| Compound | Space group | System | Functional | Remark | Result |
|---|---|---|---|---|---|
| alpha-quartz SiO2 | P3221 | N on O's site next to interstitial F, charge -1, spin 1/2, about C1 symmetry, nucleus: O with 2 Si at 1.61 Å, 3.35 Å from the atom with the most spin | PBEsol on HSE06 geometries | - | isotropic ¹⁷O hyperfine coupling a -2.41 MHz; axial ¹⁷O hyperfine coupling b (A∥ = a + 2b) -0.79 MHz; quadrupole coupling eQVzz/h of ¹⁷O -5.31 MHz; net spin on the atom (in its Voronoi cell) 0.006 electrons |
| m-HfO2 | - | fluorine-nitrogen pair (F_{O}–N_{i}), charge +1, spin 1/2, on the O site with 3 Hf at a mean 2.08 Å, about C1 symmetry, nucleus: O with 4 Hf at 2.13 to 2.27 Å, 2.77 Å from the atom with the most spin | r2SCAN on HSE06 geometries | this charge is never the stable one; in a test radical the isotropic part was over 25% off the all-electron value | isotropic ¹⁷O hyperfine coupling a -16.1 MHz; axial ¹⁷O hyperfine coupling b (A∥ = a + 2b) -5.02 MHz |